{"formula": "hafnium nitride (HfN)", "sg": "P6_3/mmc, no. 194", "case": "(10-10) facet, 8.1 Å slab", "xc": "DFT (PBEsol)", "γ_surf [J/m2]": 2.38}
{"formula": "PtSbSe", "sg": "P3m1, no. 156", "case": "(11-20) facet, 15.5 Å slab", "xc": "DFT (PBEsol)", "γ_surf [J/m2]": 0.91}